{"compound": "LuPtB", "space_group": "Pnma", "system": "wavelength: 633, thickness: 10", "method": "DFT-PBE", "chroma": 2, "flat-surface absorptance averaged over the solar spectrum [%]": 50, "visible light transmittance of a film 10 nm thick [%]": 28, "spectral bandwidth of optical hyperbolicity [eV]": 0.00, "ΔR between polarizations at 633 nm [points]": 7}
{"compound": "Sc2NiRh", "space_group": "Fm-3m", "system": "wavelength: 800, thickness: 10", "method": "DFT-PBE", "chroma": 6, "flat-surface absorptance averaged over the solar spectrum [%]": 43, "light transmittance τv for a 10-nm-thick layer [%]": 45, "spectral bandwidth of optical hyperbolicity [eV]": 0.00}
{"compound": "Sr3CaTl2N2", "space_group": "Amm2", "system": "wavelength: 830, thickness: 10", "method": "DFT-r2SCAN", "chroma": 9, "flat-surface absorptance averaged over the solar spectrum [%]": 53, "light transmittance τv for a 10-nm-thick layer [%]": 50, "spectral bandwidth of optical hyperbolicity [eV]": 1.13}
{"compound": "CaNiN", "space_group": "P4/mmm", "system": "wavelength: 633, thickness: 10", "method": "DFT-PBEsol", "chroma": 8, "flat-surface absorptance averaged over the solar spectrum [%]": 52, "light transmittance τv for a 10-nm-thick layer [%]": 48, "spectral bandwidth of optical hyperbolicity [eV]": 1.45}
{"compound": "Li2PdZn", "space_group": "F-43m", "system": "wavelength: 633, thickness: 10", "method": "DFT-PBE", "chroma": 10, "flat-surface absorptance averaged over the solar spectrum [%]": 23, "light transmittance τv for a 10-nm-thick layer [%]": 45, "spectral bandwidth of optical hyperbolicity [eV]": 0.00}
{"compound": "Sr5Ag6Te2", "space_group": "R-3m", "system": "wavelength: 633, thickness: 10", "method": "r2SCAN+rVV10", "chroma": 27, "flat-surface absorptance averaged over the solar spectrum [%]": 50, "visible light transmittance of a film 10 nm thick [%]": 59, "spectral bandwidth of optical hyperbolicity [eV]": 0.57, "ΔR between polarizations at 633 nm [points]": 31}
{"compound": "Pd8Pt11Zn5", "space_group": "P4/mmm", "method": "DFT-r2SCAN", "chroma": 6, "a*": 0.00, "CIELAB yellow-blue coordinate b*": 6, "lowest plasma energy ħω_p over all polarisations [eV]": 2.84, "flat-surface absorptance averaged over the solar spectrum [%]": 28, "visible light transmittance of a film 10 nm thick [%]": 23}
{"compound": "CaMgCd", "space_group": "Imma", "system": "wavelength: 300, thickness: 10", "method": "DFT-PBEsol", "chroma": 20, "flat-surface absorptance averaged over the solar spectrum [%]": 23, "light transmittance τv for a 10-nm-thick layer [%]": 50, "spectral bandwidth of optical hyperbolicity [eV]": 0.00}
{"compound": "Pd4ZnAl3", "space_group": "R-3m", "system": "wavelength: 633, thickness: 10", "method": "DFT-PBEsol", "chroma": 40, "flat-surface absorptance averaged over the solar spectrum [%]": 26, "visible light transmittance of a film 10 nm thick [%]": 67, "spectral bandwidth of optical hyperbolicity [eV]": 0.00, "ΔR between polarizations at 633 nm [points]": 2}
{"compound": "ThRu2SiC", "space_group": "Cmcm", "system": "wavelength: 450, thickness: 10", "method": "DFT-PBEsol", "chroma": 1, "flat-surface absorptance averaged over the solar spectrum [%]": 45, "visible light transmittance of a film 10 nm thick [%]": 20, "spectral bandwidth of optical hyperbolicity [eV]": 0.00, "ΔR between polarizations at 450 nm [points]": 12}
{"compound": "Ca2PtSiI", "space_group": "R3m", "system": "wavelength: 633, thickness: 10", "method": "DFT-r2SCAN", "chroma": 22, "flat-surface absorptance averaged over the solar spectrum [%]": 58, "visible light transmittance of a film 10 nm thick [%]": 67, "spectral bandwidth of optical hyperbolicity [eV]": 0.50, "ΔR between polarizations at 633 nm [points]": 28}
{"compound": "SrMg3Tl", "space_group": "P4/nmm", "system": "wavelength: 300, thickness: 10", "method": "DFT-PBEsol", "chroma": 4, "flat-surface absorptance averaged over the solar spectrum [%]": 28, "light transmittance τv for a 10-nm-thick layer [%]": 18, "spectral bandwidth of optical hyperbolicity [eV]": 0.00}
{"compound": "Y2Os3Be", "space_group": "R-3m", "system": "wavelength: 450, thickness: 10", "method": "DFT-PBEsol", "chroma": 4, "flat-surface absorptance averaged over the solar spectrum [%]": 35, "visible light transmittance of a film 10 nm thick [%]": 20, "spectral bandwidth of optical hyperbolicity [eV]": 0.00, "ΔR between polarizations at 450 nm [points]": 10}
{"compound": "MoP2", "space_group": "Cmc2_1", "system": "wavelength: 633, thickness: 10", "method": "DFT-r2SCAN", "chroma": 1, "flat-surface absorptance averaged over the solar spectrum [%]": 54, "visible light transmittance of a film 10 nm thick [%]": 21, "spectral bandwidth of optical hyperbolicity [eV]": 0.03, "ΔR between polarizations at 633 nm [points]": 7}
{"compound": "BaPt2P2", "space_group": "I4/mmm", "system": "wavelength: 633, thickness: 10", "method": "DFT-PBEsol", "chroma": 3, "flat-surface absorptance averaged over the solar spectrum [%]": 47, "light transmittance τv for a 10-nm-thick layer [%]": 51, "spectral bandwidth of optical hyperbolicity [eV]": 0.00}
{"compound": "HgTi2Si2N5", "space_group": "R-3m", "system": "wavelength: 633, thickness: 10", "method": "DFT-PBEsol", "chroma": 34, "flat-surface absorptance averaged over the solar spectrum [%]": 50, "light transmittance τv for a 10-nm-thick layer [%]": 72, "spectral bandwidth of optical hyperbolicity [eV]": 1.22}